Q: What does DFT (r2SCAN) give for Y6Fe2Cu (space group Immm)?
A: The formation energy per atom is 0.04 eV atom⁻¹.

Q: What does DFT (r2SCAN) give for Ag3ZnIn (space group P-1)?
A: The formation energy per atom is -0.02 eV atom⁻¹.